DFT results

[transition-state theory on optB88-vdW//r²SCAN+rVV10] methylated amorphous SiO2 (a model of SiOCH), with 2.8 Si-CH3 and 1.4 OH per nm², MoCl5 adsorbed on a full inhibitor layer of acetic acid (bound by AcOH + OH* → C2H3O2* + H2O; 0.7 per nm²), 1.45 nm² cell, gas at 10 Pa (remark: not checked against measurements; one patch of a glass that a learned potential made; the slab may have a lower form; with estimated vibrations): log10 of the equilibrium fractional coverage by the intact molecule, ignoring reactions (400 °C) = -8.7